Calculated properties

Formula & Case & Method & Remark & Result \\
\hline
a parallel bilayer of CdI2-type PbBr2 in AbC AbC stacking & sites lettered from the bottom, anions in capitals & r2SCAN+rVV10 & - & distance from the top atomic plane of the lower layer to the bottom atomic plane of the upper layer 2.987 Å; interlayer shear mode frequency in the rigid-layer approximation 12.9 cm-1; interlayer breathing frequency ω$_{LB}$ in the rigid-layer model 21.9 cm-1 \\
bilayer of GaSe-type Ga2SeTe (Se-Ga-Ga-Te from the bottom) on ZrSe2 in AbC AccA stacking & stacking order: bottom → top, anions: uppercase, in-plane lattices: strained to match & r2SCAN+rVV10 & not checked against measurements & distance from the top atomic plane of the lower layer to the bottom atomic plane of the upper layer 3.179 Å; ΔV (top vacuum − bottom vacuum) 386.2 mV; interlayer shear mode frequency in the rigid-layer approximation 14.1 cm-1; interlayer breathing frequency ω$_{LB}$ in the rigid-layer model 27.8 cm-1; net number of electrons transferred per unit area from the lower layer to the upper layer -1.41 ×10¹² cm⁻² \\
bilayer of GaSe-type Ga2SSe (S-Ga-Ga-Se from the bottom) on PtSe2 in AbC AbbA stacking & stacking order: bottom → top, anions: uppercase, in-plane lattices: strained to match & r2SCAN+rVV10 & not checked against measurements & distance from the top atomic plane of the lower layer to the bottom atomic plane of the upper layer 3.104 Å; ΔV (top vacuum − bottom vacuum) 353.6 mV; interlayer shear mode frequency in the rigid-layer approximation 15.3 cm-1; interlayer breathing frequency ω$_{LB}$ in the rigid-layer model 23.5 cm-1; net number of electrons transferred per unit area from the lower layer to the upper layer -3.67 ×10¹² cm⁻² \\
AbA BcB-stacked Janus bilayer WSSe (S-W-Se/Se-W-S) & at 1 GPa vertical pressure, sites listed from the bottom up, capitals for anions & optB86b-vdW & not checked against measurements; sensitive to the choice of valence shells & distance from the top atomic plane of the lower layer to the bottom atomic plane of the upper layer 3.125 Å \\
bilayer of GaSe-type GaInS2 (S-In-Ga-S from the bottom) on ZrS2 in AbC AbbA stacking & stacking order: bottom → top, anions: uppercase, in-plane lattices: strained to match & DFT-LDA & not checked against measurements & distance from the top atomic plane of the lower layer to the bottom atomic plane of the upper layer 2.784 Å; ΔV (top vacuum − bottom vacuum) 433.2 mV; interlayer shear mode frequency in the rigid-layer approximation 19.5 cm-1; interlayer breathing frequency ω$_{LB}$ in the rigid-layer model 36.6 cm-1 \\
SnSSe (Se-Sn-S from the bottom) on HfSe$_{2}$ bilayer in AbC AbC stacking & stacking order: bottom → top, anions: uppercase, in-plane lattices: strained to match & r2SCAN+rVV10 & not checked against measurements & distance from the top atomic plane of the lower layer to the bottom atomic plane of the upper layer 3.149 Å; ΔV (top vacuum − bottom vacuum) -308.1 mV; interlayer shear mode frequency in the rigid-layer approximation 14.9 cm-1; interlayer breathing frequency ω$_{LB}$ in the rigid-layer model 28.1 cm-1; net number of electrons transferred per unit area from the lower layer to the upper layer 0.78 ×10¹² cm⁻² \\
an antiparallel bilayer of GeI2 in AbC AcB stacking & sites lettered from the bottom, anions in capitals & optB86b-vdW & not checked against measurements; sensitive to the choice of valence shells & distance from the top atomic plane of the lower layer to the bottom atomic plane of the upper layer 3.375 Å \\